Sr2SnSe3 (P-3m1)
functional: PBEsol
stiffness matrix element C13: 36.78 GPa
stiffness matrix element C33: 75.71 GPa
stiffness matrix element C44: 40.50 GPa
Poisson's ratio (Voigt–Reuss–Hill average): 0.258
polycrystalline longitudinal sound velocity: 4.108 km/s
shear sound speed (polycrystalline): 2.347 km/s

Ti2MoNi (P4/mmm)
functional: PBEsol
stiffness matrix element C13: 113.1 GPa
stiffness matrix element C33: 286.8 GPa
stiffness matrix element C44: 40.15 GPa
Poisson's ratio (Voigt–Reuss–Hill average): 0.371
polycrystalline longitudinal sound velocity: 5.754 km/s
shear sound speed (polycrystalline): 2.609 km/s

RbScSe2 (R-3m)
functional: vdW-DF
stiffness matrix element C13: 22.40 GPa
stiffness matrix element C33: 76.63 GPa
stiffness matrix element C44: 25.63 GPa
Poisson's ratio (Voigt–Reuss–Hill average): 0.239
polycrystalline longitudinal sound velocity: 4.239 km/s
shear sound speed (polycrystalline): 2.482 km/s

Ba2Au (P-3m1)
functional: PBEsol
stiffness matrix element C13: 7.60 GPa
stiffness matrix element C33: 17.22 GPa
stiffness matrix element C44: 4.69 GPa
Poisson's ratio (Voigt–Reuss–Hill average): 0.298
polycrystalline longitudinal sound velocity: 1.969 km/s
shear sound speed (polycrystalline): 1.056 km/s

TiSiC2 (P63mc)
functional: PBEsol
stiffness matrix element C13: 129.4 GPa
stiffness matrix element C33: 244.0 GPa
stiffness matrix element C44: 54.29 GPa
Poisson's ratio (Voigt–Reuss–Hill average): 0.320
polycrystalline longitudinal sound velocity: 8.954 km/s
shear sound speed (polycrystalline): 4.605 km/s

MoIr2Cu (I4/mmm)
functional: r2SCAN
stiffness matrix element C13: 249.3 GPa
stiffness matrix element C33: 442.8 GPa
stiffness matrix element C44: 151.1 GPa
Poisson's ratio (Voigt–Reuss–Hill average): 0.317
polycrystalline longitudinal sound velocity: 5.396 km/s
shear sound speed (polycrystalline): 2.795 km/s

SrMn2Bi2 (P-3m1)
functional: HSE06
remark: not the ground state
stiffness matrix element C13: 21.51 GPa
stiffness matrix element C33: 63.96 GPa
stiffness matrix element C44: 22.44 GPa
largest atomic spin magnetic moment: 4.742 Bohr magnetons
Poisson's ratio (Voigt–Reuss–Hill average): 0.256
polycrystalline longitudinal sound velocity: 3.239 km/s

BaCa2Y (P4/mmm)
functional: PBEsol
stiffness matrix element C13: 16.24 GPa
stiffness matrix element C33: 20.39 GPa
stiffness matrix element C44: 18.70 GPa
direction-averaged Drude plasma frequency: 2.055 eV
basal-plane Drude plasma energy ħω_p: 2.313 eV
intraband plasma frequency ωp (E ∥ c): 1.401 eV